{"formula": "alpha-tetraphosphorus tetrasulfide", "xc": "DD-RSH-CAM", "theoretical E_g^dir − E_g (DD-RSH-CAM) [eV]": 0.04}
{"formula": "rocksaline MgMoN2", "xc": "DD-RSH-CAM with spin-orbit coupling", "theoretical E_g^dir − E_g (DD-RSH-CAM) [eV]": 1.07}